First-principles data

* GeS₂ (amorphous), reaction S-S + H2 → S-H + H-S of one molecule with one S-S bond, at one 2.06 Å bond picked for a low transition state, for a low product and as typical, with the attacked S bonded to 1 S and 1 Ge, and the leaving S to 1 S and 1 Ge at an angle of 101° to the bond, in the product: r2SCAN+rVV10 (remark: a learned potential made the glass) Bader charge of the attacked S -0.33 e, Bader charge of the leaving S -0.31 e, Bader charge of the molecule's attacking H 0.01 e, Bader charge of the transferred H 0.00 e